orthorhombic B2 Co1 Fe1 (Pmn2_1, orthorhombic), under biaxial strain of +1% in the (001) plane by PBE -> magnetic moment per atom 0.28 μB/atom